First-principles data

compound, symmetry, method, remark, total magnetic moment per atom [μ_B/atom]
Ruddlesden-Popper Sr2TiO4, I4/mmm, DFT (r2SCAN), -, 0.00
CoH, "P6_3/mmc, no. 194", DFT (r2SCAN), -, 0.76
LiEuInS3, "Cmcm, no. 63", r2SCAN+rVV10, the magnetic order is undecided, 1.17
CsPtSn, "P-43m, no. 215", DFT (r2SCAN), -, 0.00
Si4C12ClF15, "P1, no. 1", r2SCAN+rVV10, -, 0.00
BaNiO3-type BaTiSe3, -, DFT-PBE, -, 0.00
TlAgHg2Te4, "I-42m, no. 121", DFT (r2SCAN), -, 0.00
Ba4NF5, P2/m, hybrid DFT (HSE06), -, 0.00